Computed values

amorphous Si$_{3}$N$_{4}$ with surface densities of 4.3 NH$_{2}$ and 4.3 NH per nm², reaction N-H* + HfCp(NMe2)3 → N-Hf(C5H5)(NMe2)2* + HNMe2 (HfCp(NMe2)3 = (cyclopentadienyl)tris(dimethylamido)hafnium), 1.16 nm² supercell | r²SCAN+rVV10 (remark: its edge-sharing tetrahedra may be unusually reactive; one patch of a glass that a learned potential made; the slab has a lower form) | length of the new Hf-N bond in the product: 2.08 Å